DFT results

[DFT (r2SCAN)] rhombohedral Y3Rh8Bi (R3m): absorption of a small sphere in water (400 to 700 nm) = 13 μm²/μm³, absorption of a small sphere in water (700 to 1350 nm) = 2.9 μm²/μm³